DFT results

With LDA, we obtain for the (100) Cd4HgO5 surface [C2/m, No. 12] (14.4 Å thick film) (remark: doubtful) a workfunction of 5.12 eV.
With rev-vdW-DF2, we obtain for a (001) slab of HfIn2 (thickness ≈ 13 Å) a workfunction of 4.11 eV.
Calculations on the (010) VInF3 surface [C2/m, No. 12] (8.0 Å thick film) with PBEsol yield a workfunction of 3.84 eV.
Calculations on the (010) surface of TaAu5 [Amm2] (5.6 Å film) with HSEsol (remark: doubtful: the cells may differ in a second way, such as a distortion that only some of them made, so their differences needn't come from the stated change) yield a workfunction of 5.10 eV.